crystal; system; functional; remark; result
a free-standing (110) film of 3 cation layers cut from polar orthorhombic (Pca21) ZrO2; polar axis c, bare; one-shot HSE06 on r2SCAN+rVV10 orbitals and geometries; "not checked against measurements; the film left that phase as it relaxed, and what it became depends on the search; the k-mesh can miss a band edge"; "ionisation energy I (mean of top and bottom faces) 7.74 eV; Eea averaged over the two sides 2.71 eV; theoretical band gap Eg (counting any surface states) 5.02 eV"
vacuum-separated Hf0.5Zr0.5O2 (001) slab containing 6 cation planes and constructed from the non-centrosymmetric orthorhombic structure (space group Pca2_1); polar axis c, Hf and Zr in alternate planes, with 1 × (F⁻ added on the positive face and H⁺ added on the negative face) per 26 Å² cell; r2SCAN+rVV10; "not checked against measurements; sensitive to the arrangement of H; the k-mesh can miss a band edge"; "ionization potential of the positively poled surface 6.35 eV; ionisation energy I of the surface with negative bound charge 6.36 eV; electron affinity χ of the positively poled surface 2.68 eV; electron affinity χ of the negatively poled surface 2.69 eV; theoretical band gap Eg (counting any surface states) 3.67 eV"
antipolar o-HfO2 (211) film (Pbca, freestanding, 5 cation layers thick); indexed on a 10.0 × 5.2 × 5.0 Å cell, in-plane lattice relaxed, with areas as cut, bare; one-shot HSE06 on r2SCAN+rVV10 orbitals and geometries; "this method missed its lab check; the k-mesh can miss a band edge"; ionisation energy I from bulk Ev (mean of top and bottom faces) 8.36 eV